First-principles data

The band of the Ge-Cl stretch of Cl bonded to Ge (one mode per cell) at the reacting site after the step HfCl4 → HfCl3* + Cl* on clean germanium (100) surface with p(2×2) dimer buckling (cell covering 1.3 square nanometres) was studied in DFT (PBEsol) (remark: the product may have lower forms), where its band position (harmonic approximation) equals 359 cm-1.

The band of the umbrella of SiH3 bonded to Ge (one mode per cell) at the reacting site after the step SiH3CH3(g) → SiH3* + CH3* (at neighbouring atoms of two dimers in one row (bare Ge and bare Ge)) on Si(001)-2×1 with adsorbed H on all spectator sites (cell covering 2.4 square nanometres) was studied in DFT (PBEsol) (remark: the product may have lower forms), where its band position (harmonic approximation) equals 803 cm-1.

Within r2SCAN+rVV10, a gain peak (mostly the antisymmetric C-H stretch of CH3 bonded to C) in the infrared difference spectrum (after less before, reacting groups only, field normal to the surface, 20 cm-1 line width) of the step O-H* + Mo(NtBu)2(NMe2)2 → O-Mo(NtBu)2(NMe2)* + HNMe2 on α-cristobalite SiO2(101) with 4.9 single silanols per nm² (1.6 nm² cell) (remark: such values missed their lab check in r2SCAN+rVV10; the product may have lower forms) is found to have a band position (harmonic approximation) of 3104 cm-1.

The band of the Al-O stretch of OH bonded to two Al and Hf (mixed with the motion of the slab's own bonds; Hf-O stretch of OH bonded to Hf; one mode per cell) at the reacting site after the step O-HfCl3* + H2O → O-HfCl2(OH)* + HCl (earlier: HfCl4 binds at O-H and loses Cl as HCl) on (0001)-oriented α-Al2O3 with a hydroxylated surface (15.3 bridging OH sites/nm²) (cell covering 1.4 square nanometres) was studied in r2SCAN+rVV10 (remark: such values missed their lab check in r2SCAN+rVV10; the product may have lower forms; less sure, as it couples to atoms that were held), where its band position (harmonic approximation) equals 649 cm-1.

Within r2SCAN+rVV10, the band of the N-H stretch of hydrogen-bonded NH2 bonded to two Si (the higher in wavenumber of 2 such; one mode per cell) at the reacting site before the step N-MoCl4* + NH3 → N-MoCl3(NH2)* + HCl (earlier: MoCl5 binds at N-H and loses Cl as HCl; one surface proton had also moved) on β-phase Si3N4 (0001) surface with areal densities of 6.0 NH2/nm² and 6.0 NH/nm² (cell covering 1.5 square nanometres) (remark: such values missed their lab check in r2SCAN+rVV10) is found to have a band position (harmonic approximation) of 3193 cm-1 and a harmonic frequency with H replaced by D of 2331 cm-1.

An O–Si defect pair (O_i–Si_Hf) in m-hafnium dioxide (charge 0, at a 4-fold site of O, C1 symmetry, local vibrational mode: the 2nd highest of 2, mainly a stretch of O-Si) was studied in RPBE at r2SCAN's lattice (remark: its lab check passed, but had no case like this; may lie within the host's longitudinal optical band), where its harmonic wavenumber ν̃ equals 807 cm-1.

Within HSE06 at r2SCAN's lattice, a H–P defect pair (H_i–P_N) in wurtzite gallium(III) nitride (charge +1, Cs symmetry, local vibrational mode: the highest of 6 found about its light atoms, mainly a stretch of N-H) (remark: the structure may be metastable in r2SCAN) is found to have a harmonic wavenumber ν̃ of 3390 cm-1.

Within RPBE at r2SCAN's lattice, a H–Hf defect pair (H_i–Hf_Zr) in monoclinic zirconium oxide in P21/c (charge -1, C1 symmetry, local vibrational mode: the 3rd highest of 3) is found to have a harmonic wavenumber ν̃ of 938 cm-1.

Within RPBE at r2SCAN's lattice, interstitial H in zinc-blende ZnSe in F-43m (charge +1, C3v symmetry, local vibrational mode: the highest of 2, mainly a stretch of Se-H) is found to have an ω_harm (64-site cell, 1 k-point) of 2254 cm-1.

N on O's site next to Si on In's site in bixbyite In2O3 in Ia-3 (charge 0, C1 symmetry, local vibrational mode: the 7th highest of 7 found about its light atoms, mostly of atoms other than the defect's N and Si, in a phonon gap) was studied in DFT (r2SCAN) (remark: its lab check passed, but had no case like this; the structure may be metastable in r2SCAN; may lie within the host's longitudinal optical band), where its harmonic wavenumber ν̃ equals 266 cm-1.

The band of the rock of NH2 bonded to Al (mixed with the Al-N stretch of NH2 bonded to Al; 6 modes per cell) at the reacting site before the step N-H* + MoO2Cl2 → N-MoO2Cl* + HCl on (10-10) surface of AlN with one NH2 group bonded to each outermost aluminum and one hydrogen atom to each outermost nitrogen (cell covering 0.9 square nanometres) was studied in rev-vdW-DF2, where its intensity-weighted band centre (harmonic) equals 728 cm-1.

Within ωB97X-D3(BJ), gaseous SnI2⁺ (doublet, rearranged, cation of: tin diiodide) is found to have a vibrational wavenumber in the harmonic approximation (mode 1 out of 3, lowest first) of 119 cm-1, a vibrational wavenumber in the harmonic approximation (mode 2 out of 3, lowest first) of 157 cm-1 and a vibrational wavenumber in the harmonic approximation (mode 3 out of 3, lowest first) of 227 cm-1.

Within r2SCAN+rVV10, the band of the Mo-Si stretch of Si bonded to two Ge, Mo and Si (mixed with the motion of the slab's own bonds; one mode per cell) at the reacting site after the step Si-H* + MoO2Cl2 → Si-MoO2Cl* + HCl on H-saturated Si0.5Ge0.5(100)-(2×1) with one H per dimerized surface atom (cell covering 1.2 square nanometres) (remark: one random arrangement of the alloy; the product may have lower forms; less sure, as it couples to atoms that were held) is found to have a band position (harmonic approximation) of 393 cm-1 and a harmonic frequency with H replaced by D of 393 cm-1.

Within r2SCAN+rVV10, the band of the antisymmetric Si-H stretch of SiH2 bonded to Si (one mode per cell) at the reacting site after the step Si2H6(g) → Si2H5* + H* (at the two atoms of one dimer (bare Si and bare Si)) on clean Si0.75Ge0.25(001)-2×1 (2.4 nm² cell) (remark: the product may have lower forms) is found to have a band position (harmonic approximation) of 2217 cm-1, an anharmonic vibrational frequency in the Morse approximation of 2139 cm-1 and a harmonic frequency with H replaced by D of 1602 cm-1.

gaseous ScCl2 (name: scandium dichloride) was studied in ωB97X-D3(BJ), where its vibrational wavenumber in the harmonic approximation (mode 1 out of 4, lowest first) equals 41 cm-1, its vibrational wavenumber in the harmonic approximation (mode 2 out of 4, lowest first) equals 43 cm-1, its vibrational wavenumber in the harmonic approximation (mode 3 out of 4, lowest first) equals 314 cm-1 and its vibrational wavenumber in the harmonic approximation (mode 4 out of 4, lowest first) equals 458 cm-1.

A N–Mg defect pair (N_C–Mg_Si) in 4H-silicon carbide in P63mc (4H polytype, charge -1, Cs symmetry, local vibrational mode: the highest of 2, in a phonon gap) was studied in PBEsol at r2SCAN's lattice (remark: its lab check passed, but had no case like this), where its harmonic wavenumber ν̃ equals 713 cm-1.

gaseous SbCl2 (name: antimony dichloride) was studied in ωB97X-D3(BJ), where its vibrational wavenumber in the harmonic approximation (mode 1 out of 3, lowest first) equals 132 cm-1, its vibrational wavenumber in the harmonic approximation (mode 2 out of 3, lowest first) equals 377 cm-1 and its vibrational wavenumber in the harmonic approximation (mode 3 out of 3, lowest first) equals 396 cm-1.

Within HSE06 at r2SCAN's lattice, a vacancy of In next to interstitial H in InGaZnO4 in P2/m (Ga and Zn ordered in rows, charge -2, Cs symmetry, local vibrational mode: the 2nd highest of 3, a bend or wag of H across its bond to O) is found to have a harmonic wavenumber ν̃ of 836 cm-1.

The band of the O-H stretch of OH bonded to three Zn (one mode per cell) at the reacting site after the step O-H* + MoO2Cl2 → O-MoO2Cl* + HCl on (0001) facet of hexagonal wurtzite ZnO hydroxylated to 5.6 bridging OH sites per nm² (cell covering 1.1 square nanometres) was studied in r2SCAN+rVV10 (remark: such values missed their lab check in r2SCAN+rVV10; the slab has an unscreened polarization field; the product may have lower forms), where its band position (harmonic approximation) equals 3787 cm-1, its anharmonic vibrational frequency in the Morse approximation equals 3595 cm-1 and its harmonic frequency with H replaced by D equals 2758 cm-1.